r2SCAN run on orthorhombic Sr4TaNb3O14 (#38) (remark: doubtful: the cell and its end members may not have kept one structure) finished: mixing energy relative to Sr2Ta2O7 and Sr2Nb2O7 in the Cmcm structure = -1.015 meV atom⁻¹
rev-vdW-DF2 run on monoclinic Sb2ScBiSe3Te3 (#6) finished: electron band mass = 0.26 m0
LDA run on trigonal Ti2CuAl3 (#156), neutral antisite aluminum on the titanium sublattice (next to 3 Al, 3 Cu and 6 Ti), 24-atom cell finished: mean density of states in a window of roughly ±0.4 eV centred on EF = 0.702 states/eV per atom
r2SCAN+D3(BJ) run on CuIn2AsS2 (I-4m2), (100) surface, 6.1 Å film (remark: doubtful) finished: WF = 4.54 eV
r2SCAN run on K2NaSbCl6 (R3), Cs substituting for K (site 2 of 2), 1 in 8 finished: energy of substitution = -0.22 eV
PBEsol run on triclinic CaMg3Hg4As4 (#1) (remark: doubtful: the cell and its end members may not have kept one structure) finished: mixing energy relative to CaHgAs and MgHgAs in the C2/m structure = 44.87 meV atom⁻¹
PBEsol run on monoclinic Ca3Pt2Ga9 (#12), neutral vacancy on the calcium sublattice (12-fold site), 28-atom cell finished: mean density of states in a window of roughly ±0.4 eV centred on EF = 0.332 states/eV per atom
HSEsol run on monoclinic Sc8P3S4 (#12), neutral vacancy on the sulfur sublattice (site 3 of 3), 30-atom cell finished: mean density of states in a window of roughly ±0.4 eV centred on EF = 0.359 states/eV per atom